Computed values

Ba₄Sr₃Ca₂ [C2/m] by vdW-DF3-opt2 => density of states N(E) averaged over approximately EF ± 0.2 eV 1.446 states/eV per atom
AlB2N3 [P63/mcm], sheet, 1 layer by rVV10 => heat of formation -1.03 eV/atom
Fe₃Co₂Ni(112̄0) surface [P3m1], 7.3 Å film by r²SCAN (remark: not the ground state) => total magnetic moment per atom 2.22 μ_B/atom
HgGa₂S₂Se₂ [C2] by GGA-PBEsol => heat of formation -0.54 eV/atom
B₅N₃P₂ [Imm2], neutral missing boron atom (next to 3 N), 70-atom cell by SCAN0 => calculated width of the largest electronic gap close to EF 0.863 eV, calculated highest occupied to lowest unoccupied eigenvalue gap 0.000 eV, total spin magnetic moment of the cell 1 μB, maximum spin magnetic moment on a single atom 0.326 μB
BaPdGe2 [R-3m], (11-20) surface, 8.6 Å film by GGA-PBEsol => specific surface energy 0.80 J/m^2
Zr₃RuFe₂ [P4/mmm] by r²SCAN => density of states N(E) averaged over approximately EF ± 0.4 eV 0.753 states/eV per atom, DOS spin polarization near EF -28.31 %, maximum spin magnetic moment on a single atom 1.885 μB
TiV₃Mo₄Pd₄ [I4mm] by vdW-DF2 (remark: doubtful: it includes the strain energy of another functional's geometry) => heat of formation -0.13 eV/atom
Sc₃Au₂Cu [P4/mmm] by SevenNet-0 (machine-learned potential) => lowest zone-centre optic mode frequency (negative when imaginary) 42.26 1/cm
Y3ZnGa2 [P4/mmm], (110) surface, 5.0 Å film by GGA-PBEsol => WF 3.28 eV
La6GeP2Te3 [P-1], neutral Te vacancy (site 1 of 2), 36-atom cell by r²SCAN => density of states N(E) averaged over approximately EF ± 0.4 eV 0.457 states/eV per atom
Zr4C2TeSe [P-6m2], (11-20) surface, 6.9 Å film by r²SCAN => WF 3.71 eV
Sr₂MnCu₃As₄ [P4̄m2] by GGA-PBEsol (remark: not the ground state) => heat of formation -0.53 eV/atom
V₃Mo₃Sb₂(101̄0) surface [R32], 10.1 Å film by HSE => calculated band gap 0.00 eV
Sc2AuAg3 [P4mm] by optB88-vdW => density of states N(E) averaged over approximately EF ± 0.4 eV 0.419 states/eV per atom
NaMgIrH6 [F-43m], neutral H vacancy, 36-atom cell by r²SCAN => mean outward relaxation of the nearest neighbours around the defect 0.013 Å, max. displacement of host atoms 0.054 Å